DFT results

calcium metagermanate perovskite in Pnma, No. 62, As atom occupying a Ge lattice site, 1 in 8; r2SCAN; substitution energy 2.92 eV
chalcopyrite CuBS2, Zr atom occupying a Cu lattice site, 1 in 10; N12 (remark: doubtful: it includes the strain energy of another functional's geometry); substitution energy 2.75 eV
NaBi2TaO6 (sodium bismuth tantalum oxide) in R3, No. 146, W atom occupying a Ta lattice site, 1 in 4; HSE06 (remark: doubtful: it includes the strain energy of another functional's geometry); substitution energy 4.03 eV
D03 triiron aluminide, Hf atom occupying an Al lattice site, 1 in 8; optB86b-vdW (remark: doubtful: it includes the strain energy of another functional's geometry); substitution energy 0.75 eV
W3MoS7Se in Pm, No. 6, Cl atom occupying a S lattice site (site 6 of 7), 1 in 28; HSE06 (remark: doubtful: it includes the strain energy of another functional's geometry); substitution energy 2.03 eV
SrIn2P2 (strontium indium phosphide) in R-3m, No. 166, Sn atom occupying an In lattice site, 1 in 14; r2SCAN (remark: doubtful); substitution energy 1.28 eV
In5Al2As4Sb3 in Cm, No. 8, Zn atom occupying an Al lattice site (next to 3 As and 1 Sb), 1 in 6; MACE-MPA-0 (machine-learned potential); substitution energy 0.10 eV
Rb3OI in Pm-3m, No. 221, Te atom occupying an I lattice site, 1 in 7; r2SCAN; substitution energy 0.86 eV
BeCdGeO4 in I-4, Pb substituting for Ge, 1 in 5; PBEsol; substitution energy 3.73 eV
Ti2Nb4N3 in Cm, Hf substituting for Nb (site 3 of 3), 1 in 12; HSE06; substitution energy -0.07 eV
InSb-IV in Cmcm, Te substituting for In (site 2 of 2), 1 in 12; HSE06 (remark: doubtful: it includes the strain energy of another functional's geometry); substitution energy 0.50 eV
Hf2ZrSnSe8 in P2/m, As substituting for Se (site 3 of 4), 1 in 16; MS0 (remark: doubtful: it includes the strain energy of another functional's geometry); substitution energy 1.76 eV
Ba2Hg intermetallic in I4/mmm, No. 139, Au atom occupying a Hg lattice site, 1 in 9; rev-vdW-DF2; substitution energy -0.19 eV
scheelite-type lanthanum arsenate, P atom occupying an As lattice site, 1 in 10; LDA (remark: doubtful: it includes the strain energy of another functional's geometry); substitution energy -4.14 eV
ZrNi2Ge3 (zirconium nickel germanide) in I4/mmm, No. 139, Si atom occupying a Ge lattice site (7-fold site), 1 in 12; HSE06; substitution energy -0.30 eV
C11b Cr2Al in I4/mmm, Zn substituting for Al, 1 in 9; r2SCAN+rVV10; substitution energy 0.90 eV
Ti2Ge in I4/mcm, Al substituting for Ge, 1 in 8; r2SCAN; substitution energy 1.05 eV
InSnSb (indium tin antimonide) in R3m, No. 160, Tl atom occupying an In lattice site (site 1 of 2), 1 in 8; PET-MAD-S 1.6 (machine-learned potential); substitution energy -0.16 eV
Ag2AlTe3 (silver aluminum telluride) in Cc, No. 9, Cl atom occupying a Te lattice site (site 3 of 3), 1 in 18; r2SCAN+SOC (remark: doubtful: it includes the strain energy of another functional's geometry); substitution energy -1.45 eV
IrAl3 intermetallic in Pnma, No. 62, Si atom occupying an Al lattice site (site 1 of 2), 1 in 24; PBEsol; substitution energy 0.50 eV
MgCu2SiSTe3 in Cm, I substituting for Te (site 1 of 2), 1 in 12; LDA (remark: doubtful: it includes the strain energy of another functional's geometry); substitution energy 0.46 eV
stannite Cu2HgGeS4, Te atom occupying a Ge lattice site, 1 in 4; HSE06; substitution energy 2.99 eV
Ta2VMoC2 (tantalum vanadium molybdenum carbide) in P3m1, No. 156, W atom occupying a vanadium lattice site, 1 in 4; r2SCAN; substitution energy 0.59 eV
Al3B3P4As2 in Cm, No. 8, In atom occupying an Al lattice site (site 1 of 3), 1 in 6; LDA (remark: doubtful: it includes the strain energy of another functional's geometry); substitution energy 1.38 eV